{"compound": "Al8Co2Yb", "space_group": "Pbam", "method": "DFT-r2SCAN", "aluminum 3p occupation number per atom": 2.2, "centroid of the occupied Al 3p PDOS (EF = 0) [eV]": -3.96}
{"compound": "BiGaO3", "space_group": "Pmc2_1", "method": "DFT-r2SCAN", "bismuth 6s occupation number per atom": 1.7, "normalized first moment of the occupied Bi 6s projected density of states about the VBM [eV]": -8.20, "bismuth 6p occupation number per atom": 1.3, "normalized first moment of the occupied Bi 6p projected density of states about the VBM [eV]": -3.36, "gallium 4s occupation number per atom": 0.5, "normalized first moment of the occupied Ga 4s projected density of states about the VBM [eV]": -5.96}